## Co11 Pb4 Si1 (Pm-3m)
DFT-r2SCAN results
remark: doubtful: the cell and its end members may not have kept one structure
formation energy referenced to the Pm-3m phases of Co11Si5 and Co11Pb5: 63.83 meV per atom